First-principles data

With SevenNet-l3i5 (machine-learned potential), we obtain for LuZrSbO6 (No. 149) a shear modulus (Hill average) of 69.81 GPa, a Young's modulus (Hill average) of 180.7 GPa, an elastic constant C11 of 284.7 GPa, an elastic constant C12 of 135.2 GPa, an elastic constant C13 of 100.2 GPa and an elastic constant C33 of 157.2 GPa.
Calculations on Hf3Ir (No. 223) with SOGGA yield a lowest optical phonon at the zone centre (negative if imaginary) of 58.20 cm⁻¹.
Calculations on Tl2SnSeTe (No. 11) (in the unit cell of K2SnSeTe) with r2SCAN50 yield a calculated band gap of 2.51 eV.
Calculations on Sr4ZnCd (No. 129) with DFT-PBEsol yield an energy of formation of -0.16 eV per atom.
Calculations on Ti4P5 (No. 87) with optB88-vdW yield a calculated band gap of 0.00 eV.
With DFT-PBEsol, we obtain for Sc3HfCd4 (No. 123) (in the unit cell of Sc3HfZn4) (remark: doubtful: the average over energy may be far from the value at the Fermi level itself, and can even change the other way) a density of states within about 0.2 eV of the Fermi level of 1.094 states/eV per atom.
With HLE17, we obtain for CO2 (Pbcn) (at 2 GPa) (remark: doubtful) a hole mass (harmonic mean over directions) of 3.334 m_e.
Calculations on Na2TlNbO4 (No. 121) ((110)-plane biaxial strain: -1%) with DFT-HSE06 yield a calculated band gap of 4.57 eV.
With DFT-PBEsol, we obtain for Mg8TiSi3S16 (No. 6) an energy of formation of -1.21 eV per atom.
Calculations on Cs2PdF6 (No. 225) with DFT-PBEsol (remark: without LO-TO splitting) yield a top optical phonon of 586 cm⁻¹.
With PET-OMat-S (machine-learned potential), we obtain for Sc6CoZn5 (No. 71) a shear modulus (Hill average) of 41.61 GPa, a Young's modulus (Hill average) of 106.1 GPa, a Poisson's ratio (Hill average) of 0.275, a longitudinal speed of sound in a polycrystal of 5.182 km/s, a transverse speed of sound in a polycrystal of 2.886 km/s and an elastic Debye temperature of 364.0 K.
With r2SCAN+rVV10, we obtain for Si2C3 (No. 44) (under 2 GPa pressure) a density of states within about 0.2 eV of the Fermi level of 0.131 states/eV per atom.